compound; symmetry; functional; atomic volume [Å³ per atom]
MoZn4In7Sn4Sb15Cl; P1; r²SCAN+rVV10; 32
Ba3LaAl8; Pmma; DFT-r2SCAN; 26